First-principles data

V_O–N pair near the Al₂O₃/GaN(0001) heterointerface, 0.8 Å into the amorphous Al2O3 from interface 1, the Ga face, (0001), of GaN against Al2O3 | HISS (remark: one site in one model; shallow levels aren't counted) | stable defect charge at EF − EV = 0, with EV that of GaN: 1 e | stable defect charge state at EF = EC of GaN: -1 e
V_O near the Al₂SiO₅/GaN(0001) interface, 3.0 Å into the amorphous Al2SiO5 from interface 1, the Ga face, (0001), of GaN against Al2SiO5, at a site bonded to 1 Al + 1 Si | HSE06 (remark: one site in one model; shallow levels aren't counted; includes a wider rearrangement of the stack; a lower structure may be missing) | stable defect charge at EF − EV = 0, with EV that of GaN: 2 e | stable defect charge state at EF = EC of GaN: 0.00 e